DFT results

PtAsBr in P42/mmc was studied in r2SCAN+rVV10, where its DOS at EF with SOC equals 0.16 per eV per atom.
Ba8IrIn2 in C2/m was studied in DFT (r2SCAN), where its DOS at EF with SOC equals 0.76 per eV per atom.